Simulation summary

formula, symmetry, case, theory, remark, result
"H-precovered InN(0001), reaction site excepted", -, "reaction GaCH3(g) + NH2* → NH(GaH(CH3))* (insertion in a surface bond) at a surface In atom, 3/4 ML H, with an H-terminated In neighbour, 1.30 nm² supercell", transition-state theory on HSE06-D3(BJ)//r²SCAN+rVV10, not checked against measurements; its electronic state is in doubt; the path was followed in a higher electronic state; the surface has already gained unpaired spins; the surface rearranged as it relaxed, "log k (base 10, s⁻¹) referenced to the adsorbed state, T = 400 °C 2.7; log k (base 10, s⁻¹) referenced to the adsorbed state, T = 550 °C 4.7; log k (base 10, s⁻¹) referenced to the adsorbed state, T = 700 °C 6.1"
the aqueous reaction HCl + Sc(OH)2(NHScCl2(H2O))(H2O) → Sc(OH)2(NH2)(H2O) + ScCl3(H2O), -, "undissociated molecules at 1 mol/L in pure water, no explicit solvent", ωB97M-V/C-PCM//B3LYP-D4, checked against only a few measurements, G(products) − G(reactants) at 25 °C -79.3 kJ/mol
sinoite (disilicon dinitride oxide), -, "N antisite on the O site neighboring an O antisite on the N site, charge -1, spin 1/2, about C1 symmetry, nucleus: N with 3 Si at 1.72 to 1.75 Å, 1.75 Å from the atom with the most spin, the higher in isotropic coupling's size of 2 such", HSE06, this charge is never the stable one, principal component of A(¹⁴N) with the smallest absolute value 21.5 MHz; ¹⁴N HFC principal value A_ii (second largest in magnitude) 21.7 MHz; largest-magnitude principal component of the nitrogen-14 hyperfine interaction 31.2 MHz; core spin-polarisation contribution to the ¹⁴N Fermi contact term -2.56 MHz
In diffusion in Ir (bulk), -, -, PBEsol, the same calculation in r2SCAN missed its lab check, "E_a (diffusion, incl. any defect formation) 4.28 eV"
a-ZrO2 on a-Al2O3, -, O atom (bonded to 1 Al at 1.77 Å and 3 Zr at 2.00 to 2.72 Å; 2.2 Å from the defect's centre; 0.3 Å into the amorphous ZrO2 from the interface) at an O vacancy (charge 0; 0.5 Å into the amorphous Al2O3 from the interface) in a stack, PBEsol ΔSCF on HSE06 geometries, atoms' shifts narrowly missed their lab check; one small model of the interface, "core-level shift (CLS) of O 1s from its mean binding energy inside the pristine (defect-free) amorphous ZrO2 0.74 eV; initial-state term of the O 1s XPS chemical shift, measured from the mean peak position within the amorphous ZrO2 layer of the model without the defect 0.37 eV; screening contribution to the O 1s binding-energy shift with respect to the average inside the a-ZrO2 without the defect 0.37 eV"
amorphous In-Ga oxide (In:Ga = 2:1), -, "Ga atom (neighbours O at 1.82, 1.82, 1.89 and 1.89 Å; nearest metal In at 3.14 Å; 2.32 Å from the defect) at interstitial H (charge +1; as a hydroxyl; nearest metals Ga at 2.3 Å, In at 2.4 Å, Ga at 2.6 Å, In at 3.0 Å and In at 3.4 Å)", r²SCAN ΔSCF, "not checked against measurements; a learned potential made the glass; without the cell's charged background, about 0.2 eV higher per unit of positive charge", ΔBE(Ga 2p) relative to the Ga mean in the defect-free film 0.12 eV
amorphous In-Ga-Zn oxide (In:Ga:Zn = 2:3:1), -, "O atom (of a hydroxyl; neighbours In at 2.18 Å (which has 6 O), In at 2.35 Å (6 O), In at 2.36 Å (6 O); H at 0.974 Å; 0.97 Å from the defect) at interstitial H (charge +1; as a hydroxyl; nearest metals In at 2.7 Å, In at 2.8 Å, In at 2.9 Å, In at 2.9 Å and In at 3.0 Å)", r²SCAN with half a core hole, such values missed their lab check; a learned potential made the glass, "O K-edge XANES onset shift (same atom, with defect minus without) 2.45 eV; shift of the intensity-weighted mean energy of the O K-edge absorption vs. the same atom with the defect absent 1.56 eV"
amorphous gallium-zinc oxide (5:1 Ga:Zn), -, "O atom (bonded to 2 Ga and 1 Zn; 2.84 Å from the defect) at interstitial H (charge -1; as H on metal; nearest metals Zn at 1.7 Å, Ga at 1.7 Å, Zn at 2.8 Å, Ga at 3.1 Å and Ga at 3.1 Å)", r²SCAN, such values missed their lab check; a learned potential made the glass; usually not the lowest form at this charge, oxygen-17 quadrupolar coupling C_Q 6.08 MHz; electric field gradient asymmetry parameter 0.45
amorphous indium-zinc oxide (2:1 In:Zn), -, "In atom (bonded to 6 O; 4.00 Å from the defect) at an O vacancy (charge +2; the missing O was bonded to 3 In; nearest metals In at 2.0 Å, In at 2.5 Å, In at 3.4 Å, In at 3.5 Å and In at 3.7 Å)", LAK on r²SCAN geometries, "such values missed their lab check, which had only other elements; a learned potential made the glass; the sign means little, as η is near 1", ¹¹⁵In C_Q 171 MHz
gas-phase reaction HfCp2Cl2 + HOSiH2OSiH2OH → Hf(OSiH2OSiH2OH)CpCl2 + CpH, -, second reactant: a molecular model of a pair of neighbouring silanols; surface modeled: silica, ωB97X-D3(BJ), "the new group bends back onto the metal, which a surface may not allow", newly formed Hf–O bond distance in product 1 1.97 Å; Mayer bond order of the new Hf-O bond in the first product 0.94; newly formed H–O bond distance in product 1 0.97 Å; Mayer bond order of the new H-O bond in the first product 0.88; first product's Hirshfeld charge on hafnium 0.62 e
solid Fe(C14H14O) (C14H14O has SMILES CC(CC([O-])=C1C=CC=C1)c1cc[cH-]c1), -, "molecular solid, space group P212121, 4 formula units in the primitive cell", r²SCAN-D4//rev-vdW-DF2, "the same calculation in rev-vdW-DF2 missed its lab check on differences between like compounds; melting and decomposition are ignored; this method overstates metal-organics' vapor pressures, on average over tenfold", common logarithm of the equilibrium vapor pressure in Pa at 25 °C -1.4; common logarithm of the equilibrium vapor pressure in Pa at 75 °C 1.1; common logarithm of the equilibrium vapor pressure in Pa at 125 °C 3.0; common logarithm of the equilibrium vapor pressure in Pa at 175 °C 4.5; temperature for a sublimation pressure of 1 Torr 373 K
ordered Hf0.5Zr0.5O2, Pc, "substitutional W on the Hf site neighboring an interstitial H atom, polar orthorhombic phase, Hf and Zr in alternate (001) planes, charge -1, spin 1, about C1 symmetry, nucleus: O with 1 W at 2.14 Å, 2 Zr at 2.14 to 2.23 Å and 1 Hf at 2.28 Å, 2.14 Å from the atom with the most spin", DD-PBE0 on HSE06 geometries, -, ¹⁷O isotropic hyperfine coupling constant -5.77 MHz; anisotropic part b of the ¹⁷O hyperfine interaction (A∥ = a_iso + 2b) 2.99 MHz; oxygen-17 quadrupole coupling constant (QCC) -1.59 MHz; atomic spin population (Voronoi partitioning) 0.085 electrons
bare Mo(110) surface, -, "surface Mo atom (bonded to 10 Mo, and to Nb and Cl of the adsorbate; 0.1 Å above the adsorbate-free surface's top heavy atom; one of 4 alike) beside reacted NbCl5 (split into Cl2Nb (on Mo) and 3 × Cl (on Mo)), coverage 0.89 × 10¹⁴ cm⁻²", r²SCAN ΔSCF on r²SCAN+rVV10 geometries, "its lab check passed, but had no case like this; other products may be lower", "Mo 3d5/2 binding energy (referenced to the Fermi level, calibrated to one measured line) 227.75 eV; molybdenum 3d5/2 core-electron binding energy shift (ΔCEBE) from the same level in the substrate -0.15 eV; initial-state Mo 3d5/2 chemical shift referenced to the substrate signal -0.12 eV; final-state component of the Mo 3d5/2 CLS (referenced to the substrate line) -0.03 eV"
"nitrogen dangling bond with three Ga neighbours plus an added F atom, near the interface of SiO2 grown on the polar faces of GaN", -, "interface 2 (SiO2 on N-polar GaN(000-1)), 1.1 Å into the GaN", HSE06, one site in one model; the passivant doesn't stay bonded at the defect; the defect moves or rebonds away from this site, "net spin magnetic moment in charge state -1 1 μ_B; shortest bond length of the F atom, to Si, charge state -1 1.778 Å; atomic charge of F in the intrinsic atomic orbital basis, charge state -1 -0.53 e; highest Hirshfeld atomic spin density, on N, q = -1 0.75 μ_B"
"amorphous mixed oxide of indium, gallium and zinc in the atomic proportions 1:2:1", -, "O vacancy holding one H (charge 0; as H on metal; the missing O was bonded to 2 In and 1 Ga; nearest metals Ga at 2.0 Å, In at 2.1 Å, In at 2.2 Å, In at 3.2 Å and Zn at 3.3 Å)", LAK on r²SCAN geometries, not checked against measurements; a learned potential made the glass; it may ionize in a larger cell; this form is never the stable one in HSE06, "standard deviation of the full EPR spectrum due to In, Ga and H hyperfine splittings 394.2 mT; standard deviation of the complete electron paramagnetic resonance line shape from hyperfine coupling to all indium, gallium and hydrogen nuclei but the single largest contributor 104.4 mT; effective fraction of the ~170-atom cell over which the spin is delocalised (participation ratio) 0.046"
amorphous gallium-zinc oxide (2:1 Ga:Zn), -, "Ga atom (bonded to 4 O; 2.50 Å from the defect) at an O vacancy (charge +2; the missing O was bonded to 3 Ga; nearest metals Ga at 2.0 Å, Ga at 2.5 Å, Ga at 3.1 Å, Ga at 3.5 Å and Ga at 3.5 Å)", LAK on r²SCAN geometries, such values missed their lab check; a learned potential made the glass, ⁷¹Ga C_Q 16.9 MHz